{"compound": "an isolated pair of neutral Te and Au atoms", "system": "lowest electronic state found, relative to the separate atoms", "method": "scalar-relativistic r2SCAN", "remark": "not checked against measurements", "interaction energy (0.4 Å apart) [eV]": 8801.1, "interaction energy (0.45 Å apart) [eV]": 6144.8, "interaction energy (0.5 Å apart) [eV]": 4445.6, "interaction energy (0.6 Å apart) [eV]": 2493.3, "interaction energy (0.7 Å apart) [eV]": 1442.7, "interaction energy (0.8 Å apart) [eV]": 861.5}
{"compound": "beryllium–calcium neutral-atom pair in isolation", "system": "lowest electronic state found, relative to the separate atoms", "method": "scalar-relativistic ωB97M-V", "remark": "not checked against measurements", "interaction energy (0.07 Å apart) [eV]": 10276.0, "interaction energy (0.1 Å apart) [eV]": 6096.6, "interaction energy (0.125 Å apart) [eV]": 4302.7, "interaction energy (0.15 Å apart) [eV]": 3199.5, "interaction energy (0.2 Å apart) [eV]": 1948.8, "interaction energy (0.25 Å apart) [eV]": 1267.7}
{"compound": "chlorine–strontium neutral-atom pair in isolation", "system": "lowest electronic state found, relative to the separate atoms", "method": "scalar-relativistic ωB97M-V", "remark": "not checked against measurements", "interaction energy (0.2 Å apart) [eV]": 11752.8, "interaction energy (0.25 Å apart) [eV]": 7193.1, "interaction energy (0.3 Å apart) [eV]": 4696.9, "interaction energy (0.35 Å apart) [eV]": 3251.4, "interaction energy (0.4 Å apart) [eV]": 2350.4, "interaction energy (0.45 Å apart) [eV]": 1703.2}
{"compound": "an isolated pair of neutral C and In atoms", "system": "lowest electronic state found, relative to the separate atoms", "method": "scalar-relativistic Hartree-Fock", "remark": "not checked against measurements", "interaction energy (1.6 Å apart) [eV]": 2.971, "interaction energy (1.8 Å apart) [eV]": -0.338, "interaction energy (2 Å apart) [eV]": -1.644}
{"compound": "an isolated pair of neutral Sb and I atoms", "system": "lowest electronic state found, relative to the separate atoms", "method": "scalar-relativistic MP2", "remark": "not checked against measurements", "interaction energy (1.4 Å apart) [eV]": 63.26, "interaction energy (1.5 Å apart) [eV]": 43.22, "interaction energy (1.6 Å apart) [eV]": 29.21, "interaction energy (1.8 Å apart) [eV]": 12.30, "interaction energy (2 Å apart) [eV]": 3.946, "interaction energy (2.2 Å apart) [eV]": 0.013}
{"compound": "potassium–cadmium neutral-atom pair in isolation", "system": "lowest electronic state found, relative to the separate atoms", "method": "scalar-relativistic CCSD(T)", "remark": "not checked against measurements", "interaction energy (1.3 Å apart) [eV]": 44.95, "interaction energy (1.4 Å apart) [eV]": 31.59, "interaction energy (1.5 Å apart) [eV]": 22.46, "interaction energy (1.6 Å apart) [eV]": 16.19, "interaction energy (1.8 Å apart) [eV]": 8.833, "interaction energy (2 Å apart) [eV]": 5.099}
{"compound": "fluorine–tin neutral-atom pair in isolation", "system": "lowest electronic state found, relative to the separate atoms", "method": "scalar-relativistic ωB97M-V", "remark": "not checked against measurements", "interaction energy (0.5 Å apart) [eV]": 902.1, "interaction energy (0.6 Å apart) [eV]": 505.5, "interaction energy (0.7 Å apart) [eV]": 298.6, "interaction energy (0.8 Å apart) [eV]": 184.7, "interaction energy (0.9 Å apart) [eV]": 117.7, "interaction energy (1 Å apart) [eV]": 73.76}
{"compound": "oxygen–argon neutral-atom pair in isolation", "system": "lowest electronic state found, relative to the separate atoms", "method": "scalar-relativistic r2SCAN", "remark": "not checked against measurements", "interaction energy (2.4 Å apart) [eV]": 0.126, "interaction energy (2.6 Å apart) [eV]": 0.033, "interaction energy (2.8 Å apart) [eV]": -0.002}
{"compound": "an isolated pair of neutral Rh and Os atoms", "system": "lowest electronic state found, relative to the separate atoms", "method": "scalar-relativistic Hartree-Fock", "remark": "not checked against measurements; lacks spin-orbit coupling, which matters here", "interaction energy (1.1 Å apart) [eV]": 147.4, "interaction energy (1.2 Å apart) [eV]": 89.86, "interaction energy (1.3 Å apart) [eV]": 54.91, "interaction energy (1.4 Å apart) [eV]": 33.80, "interaction energy (1.5 Å apart) [eV]": 21.24, "interaction energy (1.6 Å apart) [eV]": 13.96}
{"compound": "an isolated pair of neutral Li and Au atoms", "system": "lowest electronic state found, relative to the separate atoms", "method": "scalar-relativistic CCSD(T)", "remark": "not checked against measurements", "interaction energy (0.9 Å apart) [eV]": 50.74, "interaction energy (1 Å apart) [eV]": 31.86, "interaction energy (1.1 Å apart) [eV]": 19.86, "interaction energy (1.2 Å apart) [eV]": 12.13, "interaction energy (1.3 Å apart) [eV]": 7.062, "interaction energy (1.4 Å apart) [eV]": 3.672}
{"compound": "strontium–molybdenum neutral-atom pair in isolation", "system": "lowest electronic state found, relative to the separate atoms", "method": "scalar-relativistic r2SCAN", "remark": "not checked against measurements", "interaction energy (1.4 Å apart) [eV]": 35.07, "interaction energy (1.5 Å apart) [eV]": 22.54, "interaction energy (1.6 Å apart) [eV]": 14.36, "interaction energy (1.8 Å apart) [eV]": 5.814, "interaction energy (2 Å apart) [eV]": 2.810, "interaction energy (2.2 Å apart) [eV]": 1.319}
{"compound": "palladium–lead neutral-atom pair in isolation", "system": "lowest electronic state found, relative to the separate atoms", "method": "scalar-relativistic MP2", "remark": "not checked against measurements; lacks spin-orbit coupling, which matters here", "interaction energy (1.2 Å apart) [eV]": 134.0, "interaction energy (1.3 Å apart) [eV]": 86.82, "interaction energy (1.4 Å apart) [eV]": 55.51, "interaction energy (1.5 Å apart) [eV]": 34.73, "interaction energy (1.6 Å apart) [eV]": 20.78, "interaction energy (1.8 Å apart) [eV]": 5.887}
{"compound": "germanium–niobium neutral-atom pair in isolation", "system": "lowest electronic state found, relative to the separate atoms", "method": "scalar-relativistic PBE0", "remark": "not checked against measurements", "interaction energy (0.7 Å apart) [eV]": 614.5, "interaction energy (0.8 Å apart) [eV]": 368.8, "interaction energy (0.9 Å apart) [eV]": 232.4, "interaction energy (1 Å apart) [eV]": 149.8, "interaction energy (1.1 Å apart) [eV]": 97.25, "interaction energy (1.2 Å apart) [eV]": 62.83}
{"compound": "neon–platinum neutral-atom pair in isolation", "system": "lowest electronic state found, relative to the separate atoms", "method": "scalar-relativistic CCSD(T)", "remark": "not checked against measurements; lacks spin-orbit coupling, which matters here", "interaction energy (2.6 Å apart) [eV]": 0.113, "interaction energy (2.8 Å apart) [eV]": 0.049}
{"compound": "lithium–potassium neutral-atom pair in isolation", "system": "lowest electronic state found, relative to the separate atoms", "method": "scalar-relativistic PBE0", "remark": "not checked against measurements", "interaction energy (0.25 Å apart) [eV]": 952.0, "interaction energy (0.3 Å apart) [eV]": 656.1, "interaction energy (0.35 Å apart) [eV]": 463.1, "interaction energy (0.4 Å apart) [eV]": 334.5, "interaction energy (0.45 Å apart) [eV]": 247.6, "interaction energy (0.5 Å apart) [eV]": 188.0}
{"compound": "beryllium–antimony neutral-atom pair in isolation", "system": "lowest electronic state found, relative to the separate atoms", "method": "scalar-relativistic PBE0", "remark": "not checked against measurements", "interaction energy (0.4 Å apart) [eV]": 832.3, "interaction energy (0.45 Å apart) [eV]": 619.0, "interaction energy (0.5 Å apart) [eV]": 471.9, "interaction energy (0.6 Å apart) [eV]": 280.0, "interaction energy (0.7 Å apart) [eV]": 168.5, "interaction energy (0.8 Å apart) [eV]": 104.1}
{"compound": "potassium–manganese neutral-atom pair in isolation", "system": "lowest electronic state found, relative to the separate atoms", "method": "scalar-relativistic Hartree-Fock", "remark": "not checked against measurements", "interaction energy (1.8 Å apart) [eV]": 7.752, "interaction energy (2 Å apart) [eV]": 4.970, "interaction energy (2.2 Å apart) [eV]": 3.334, "interaction energy (2.4 Å apart) [eV]": 2.292, "interaction energy (2.6 Å apart) [eV]": 1.576, "interaction energy (2.8 Å apart) [eV]": 1.019}
{"compound": "scandium–antimony neutral-atom pair in isolation", "system": "lowest electronic state found, relative to the separate atoms", "method": "scalar-relativistic PBE0", "remark": "not checked against measurements", "interaction energy (1.2 Å apart) [eV]": 77.43, "interaction energy (1.3 Å apart) [eV]": 52.17, "interaction energy (1.4 Å apart) [eV]": 34.96, "interaction energy (1.5 Å apart) [eV]": 23.56, "interaction energy (1.6 Å apart) [eV]": 15.72, "interaction energy (1.8 Å apart) [eV]": 6.097}
{"compound": "an isolated pair of neutral N and Bi atoms", "system": "lowest electronic state found, relative to the separate atoms", "method": "scalar-relativistic CCSD(T)", "remark": "not checked against measurements", "interaction energy (0.7 Å apart) [eV]": 318.2}
{"compound": "zirconium–thallium neutral-atom pair in isolation", "system": "lowest electronic state found, relative to the separate atoms", "method": "scalar-relativistic ωB97M-V", "remark": "not checked against measurements; lacks spin-orbit coupling, which matters here", "interaction energy (1.1 Å apart) [eV]": 180.9, "interaction energy (1.2 Å apart) [eV]": 119.7, "interaction energy (1.3 Å apart) [eV]": 80.63, "interaction energy (1.4 Å apart) [eV]": 54.94, "interaction energy (1.5 Å apart) [eV]": 37.69, "interaction energy (1.6 Å apart) [eV]": 25.83}
{"compound": "barium–thallium neutral-atom pair in isolation", "system": "lowest electronic state found, relative to the separate atoms", "method": "scalar-relativistic LDA", "remark": "not checked against measurements", "interaction energy (0.9 Å apart) [eV]": 589.5, "interaction energy (1 Å apart) [eV]": 372.8, "interaction energy (1.1 Å apart) [eV]": 240.0}
{"compound": "aluminum–iodine neutral-atom pair in isolation", "system": "lowest electronic state found, relative to the separate atoms", "method": "scalar-relativistic LDA", "remark": "not checked against measurements", "interaction energy (2 Å apart) [eV]": -2.134, "interaction energy (2.2 Å apart) [eV]": -3.838}
{"compound": "an isolated pair of neutral Be atoms", "system": "lowest electronic state found, relative to the separate atoms", "method": "scalar-relativistic ωB97M-V", "remark": "not checked against measurements", "interaction energy (1.2 Å apart) [eV]": 6.717, "interaction energy (1.3 Å apart) [eV]": 4.943, "interaction energy (1.4 Å apart) [eV]": 3.705, "interaction energy (1.5 Å apart) [eV]": 2.824, "interaction energy (1.6 Å apart) [eV]": 2.038, "interaction energy (1.8 Å apart) [eV]": 1.067}
{"compound": "cobalt–krypton neutral-atom pair in isolation", "system": "lowest electronic state found, relative to the separate atoms", "method": "scalar-relativistic LDA", "remark": "not checked against measurements", "interaction energy (1.2 Å apart) [eV]": 40.72, "interaction energy (1.3 Å apart) [eV]": 25.63, "interaction energy (1.4 Å apart) [eV]": 15.96, "interaction energy (1.5 Å apart) [eV]": 9.593, "interaction energy (1.6 Å apart) [eV]": 5.575, "interaction energy (1.8 Å apart) [eV]": 1.617}